{"compound": "ordered In0.25Ga0.25Al0.5N", "space_group": "Pm", "system": "Al_{In}^{0} defect, 32-site supercell, all Δμ = 0 relative to the elemental phases", "method": "r2SCAN meta-GGA", "remark": "doubtful: it includes the strain energy of another functional's geometry", "formation energy E_f [eV]": -3.40}
{"compound": "ordered Si0.25Ge0.75O2", "space_group": "C2", "system": "Ge_{i}^{0} defect, 24-site supercell, all Δμ = 0 relative to the elemental phases", "method": "WC", "remark": "doubtful: it includes the strain energy of another functional's geometry", "formation energy E_f [eV]": 1.60}
{"compound": "Ca3PbF8", "space_group": "P4/mmm", "system": "V_{Ca}^{0} defect (site 2 of 2), 24-site supercell, all Δμ = 0 relative to the elemental phases", "method": "r2SCAN meta-GGA", "remark": "doubtful: it includes the strain energy of another functional's geometry", "formation energy E_f [eV]": 11.77}
{"compound": "TaWMoP3", "space_group": "Amm2", "system": "V_{P}^{0} defect (next to 2 Mo and 4 Ta), 30-site supercell, all Δμ = 0 relative to the elemental phases", "method": "PET-OMat-S (machine-learned potential)", "formation energy E_f [eV]": 3.51}
{"compound": "ordered Sc0.75Ga0.25N", "space_group": "P4/mmm", "system": "V_{N}^{0} defect (next to 4 Ga and 2 Sc), 32-site supercell, all Δμ = 0 relative to the elemental phases", "method": "SCAN", "remark": "doubtful: it includes the strain energy of another functional's geometry", "formation energy E_f [eV]": 2.35}
{"compound": "Ti6GaAl5", "space_group": "C2/m", "system": "Ga_{Al}^{0} defect (site 1 of 3), 36-site supercell, all Δμ = 0 relative to the elemental phases", "method": "MACE-MPA-0 (machine-learned potential)", "formation energy E_f [eV]": -0.14}
{"compound": "ordered Sc0.6Ga0.4N", "space_group": "C2/m", "system": "V_{N}^{0} defect (site 3 of 3), 30-site supercell, all Δμ = 0 relative to the elemental phases", "method": "PET-OMat-S (machine-learned potential)", "formation energy E_f [eV]": 2.92}
{"compound": "B5NP4", "space_group": "Cm", "system": "V_{P}^{0} defect (site 1 of 4), 30-site supercell, all Δμ = 0 relative to the elemental phases", "method": "PET-OMat-S (machine-learned potential)", "formation energy E_f [eV]": 4.67}
{"compound": "PtTe2", "space_group": "P-3m1", "system": "neutral Te vacancy, 27-atom cell, Te-rich", "method": "PET-OMat-S (machine-learned potential)", "remark": "doubtful: it includes the strain energy of another functional's geometry", "formation energy E_f [eV]": 1.56}
{"compound": "Ge3N4", "space_group": "P31c", "system": "neutral O interstitial, 28-atom cell, N-rich", "method": "SevenNet-0 (machine-learned potential)", "formation energy E_f [eV]": 1.19}
{"compound": "Zr2TaCo2Si3", "space_group": "Cmc21", "system": "V_{Si}^{0} defect (site 3 of 3), 48-site supercell, all Δμ = 0 relative to the elemental phases", "method": "r2SCAN+rVV10", "remark": "doubtful: it includes the strain energy of another functional's geometry", "formation energy E_f [eV]": 4.34}
{"compound": "spinel LiZnNbO4", "system": "O_{i}^{0} defect, 28-site supercell, all Δμ = 0 relative to the elemental phases", "method": "DFT (PBE)", "remark": "doubtful: it includes the strain energy of another functional's geometry", "formation energy E_f [eV]": 1.42}